DFT results

When polar orthorhombic (Pca21) HfO<sub>2</sub> with Sc on 12.5% of the cation sites and Ta on 12.5% of the cation sites (stress-free, one quasi-random Hf24Sc4Ta4O64 cell) is calculated with r²SCAN+rVV10, the ⟨Z*⟩ of Sc is 4.01 e, the ⟨Z*⟩ of Hf is 5.24 e, the ⟨Z*⟩ of Ta is 6.22 e and the ⟨Z*⟩ of O is -2.60 e.